Simulation summary

At the SG4 level, NbNi3Te4 in P-43m shows a DOS within ~0.2 eV of E_F of 1.069 states/eV per atom. At the r2SCAN+D3(BJ) level, OsKOCl4 in C2/m (uniaxial strain ε = -1.6% along [010]) shows a DOS within ~0.2 eV of E_F of 0.547 states/eV per atom, an electron spin polarization in an energy window around E_F of -71.28 %, an E(ε) − E(0) of 4.581 meV atom⁻¹ and a uniaxial stress (+ tensile, − compressive) of -4.199 GPa. At the SCAN level, InScPo2 in P-3m1 shows a DOS within ~0.2 eV of E_F of 0.152 states/eV per atom and an average Fermi velocity of 5.094 10⁵ m/s. At the HSE06 level, Co2Rh2Y4BC in I4/mmm (uniaxial strain ε = -1% along [001]) shows a DOS within ~0.2 eV of E_F of 0.311 states/eV per atom, an electron spin polarization in an energy window around E_F of 1.22 % and a largest atomic spin magnetic moment of 1.471 μB. According to AM05, In2Pd4LuMg in R-3m (uniaxial strain ε = +1.5% along [0001]) has a DOS within ~0.2 eV of E_F of 0.372 states/eV per atom. At the HSE06 level, L12 TiIr3 in Pm-3m (at 2 GPa) shows a DOS within ~0.2 eV of E_F of 0.483 states/eV per atom, an average Fermi velocity of 5.769 10⁵ m/s, a Voigt–Reuss–Hill shear modulus of 216.9 GPa, a modulus of elasticity (Hill average) of 537.9 GPa, a single-crystal elastic constant C11 of 546.5 GPa and a single-crystal elastic constant C12 of 243.2 GPa. At the v2-sregTM level, TiFe4Si3 in P4/mmm (biaxially strained by +2% in the (001) plane) shows a DOS within ~0.2 eV of E_F of 0.146 states/eV per atom. At the vdW-DF2 level, SnTi3 in Pmmn (uniaxial strain ε = -1% along [001]) shows a DOS within ~0.2 eV of E_F of 1.157 states/eV per atom. At the AM05 level, MnLaMg2Ba in P4/mmm shows a DOS within ~0.2 eV of E_F of 1.102 states/eV per atom, an electron spin polarization in an energy window around E_F of -34.95 % and a largest atomic spin magnetic moment of 1.895 μB. According to PBEsol, Ag7Ir in Fm-3m (P = 12 GPa) has a DOS within ~0.2 eV of E_F of 0.409 states/eV per atom. At the HSE06 level, Ta6PtAl in Pm-3 (on the lattice of V6PtAl) shows a DOS within ~0.2 eV of E_F of 0.690 states/eV per atom. According to OFR2, Pd6TiSc in P4/mmm (biaxially strained by +1% in the (001) plane) (remark: doubtful) has a DOS within ~0.2 eV of E_F of 0.511 states/eV per atom. At the AM05 level, Pd8Hf in I4/mmm (uniaxial strain ∥ [001]: +3%, transverse dimensions constant) shows a DOS within ~0.2 eV of E_F of 1.022 states/eV per atom. According to PBEsol, Ni2Ti3Si3Ge in Cm has a DOS within ~0.2 eV of E_F of 0.448 states/eV per atom. At the PBEsol level, V3Te4 in C2/m (+3% shear strain between [100] and [010]) shows a DOS within ~0.2 eV of E_F of 0.741 states/eV per atom, an electron spin polarization in an energy window around E_F of 10.08 %, a largest atomic spin magnetic moment of 1.684 μB, an E(ε) − E(0) of 3.175 meV atom⁻¹ and a stress in shear of 1.624 GPa. At the vdW-DF3-opt2 level, AgCrZr2 in P4/mmm shows a DOS within ~0.2 eV of E_F of 1.031 states/eV per atom and an average Fermi velocity of 3.032 10⁵ m/s. According to PBEsol, Ni4PtCo4 in I4/mmm (uniaxial strain ∥ [100]: +2.4%, transverse dimensions constant) has a DOS within ~0.2 eV of E_F of 0.994 states/eV per atom, an electron spin polarization in an energy window around E_F of -63.44 %, a largest atomic spin magnetic moment of 1.703 μB, an E(ε) − E(0) of 7.605 meV atom⁻¹ and a uniaxial stress (+ tensile, − compressive) of 9.000 GPa. At the BEEF-vdW level, ordered Ba0.5Sr0.5Sn2 in P2/m shows a DOS within ~0.2 eV of E_F of 0.082 states/eV per atom. At the PBEsol level, PdPtGeSi in Pm (uniaxial strain ∥ [001]: +2%, transverse dimensions constant) shows a DOS within ~0.2 eV of E_F of 0.271 states/eV per atom, an E(ε) − E(0) of 4.394 meV atom⁻¹ and a uniaxial stress (+ tensile, − compressive) of 4.476 GPa. According to mBEEF, La2Cu3ZnSn4 in P-4m2 (-0.75% biaxial strain in the (001) plane) has a DOS within ~0.2 eV of E_F of 0.324 states/eV per atom. According to vdW-DF-C09, Pd3Sc2Y in P4/mmm (biaxially strained by +1.6% in the (001) plane) has a DOS within ~0.2 eV of E_F of 0.688 states/eV per atom. According to r2SCAN, Ti5WCo4 in P4/mmm (at 5 GPa) has a DOS within ~0.2 eV of E_F of 0.958 states/eV per atom. According to vdW-DF3-opt1, NiRuMoNb in F-43m has a DOS within ~0.2 eV of E_F of 1.374 states/eV per atom and an average Fermi velocity of 2.194 10⁵ m/s. At the LDA level, TlAgO2 in R-3m shows a DOS within ~0.2 eV of E_F of 0.257 states/eV per atom and an average Fermi velocity of 2.280 10⁵ m/s.